Computed values

ωB97X-D3(BJ) gives gaseous SiCl3(Me-amd) (name: trichloro(N,N'-dimethylacetamidinato)silane) a shortest distance from the central silicon atom to a ligand chlorine atom of 2.068 Å, a center-to-ligand d_max(Si–Cl) of 2.111 Å, a shortest distance from the central silicon atom to a ligand nitrogen atom of 1.794 Å, a center-to-ligand d_max(Si–N) of 1.962 Å, a smallest angle between two Si–Cl bonds at the same Si atom of 97 deg and a maximum Cl-Si-Cl angle of 115 deg.

ωB97X-D3(BJ) predicts that gaseous SiCl3(OH)⁺ (doublet, cation of: trichloro(hydroxy)silane) has a shortest distance from the central silicon atom to a ligand chlorine atom of 1.965 Å, a center-to-ligand d_max(Si–Cl) of 2.080 Å, a r(Si-O) of 1.578 Å, a smallest angle between two Si–Cl bonds at the same Si atom of 79 deg, a maximum Cl-Si-Cl angle of 114 deg and a smallest ∠(Cl–Si–O) of 111 deg.

ωB97X-D3(BJ) predicts that gaseous SiCl3(OSiH3)⁺ (doublet, cation of: trichloro(siloxy)silane) has a shortest distance from the central silicon atom to a ligand chlorine atom of 1.975 Å, a center-to-ligand d_max(Si–Cl) of 2.168 Å, a center–ligand internuclear distance R(Si–O) of 1.622 Å, a smallest Cl-Si-Cl angle (at the central atom) of 107 degrees, a largest Cl-Si-Cl angle (at the central atom) of 115 degrees and a smallest Cl-Si-O angle (at the central atom) of 99 degrees.

ωB97X-D3(BJ) gives gaseous SiCl2(NHtBu)⁻ (singlet, anion of: (tert-butylamido)dichlorosilicon) a shortest distance from the central silicon atom to a ligand chlorine atom of 2.208 Å, a center-to-ligand d_max(Si–Cl) of 2.287 Å, a r(Si-N) of 1.771 Å, an angle subtended at Si by two Cl atoms of 96 deg, a smallest ∠(Cl–Si–N) of 93 deg and a largest Cl–Si–N bond angle of 100 deg.

ωB97X-D3(BJ) predicts that gaseous SiCl2(PMe3)⁻ (doublet, anion of: dichloro(trimethylphosphine)silicon) has a shortest distance from the central silicon atom to a ligand chlorine atom of 2.364 Å, a center-to-ligand d_max(Si–Cl) of 2.803 Å, a r(Si-P) of 2.325 Å, an angle subtended at Si by two Cl atoms of 163 deg, a smallest ∠(Cl–Si–P) of 73 deg and a largest Cl–Si–P bond angle of 89 deg.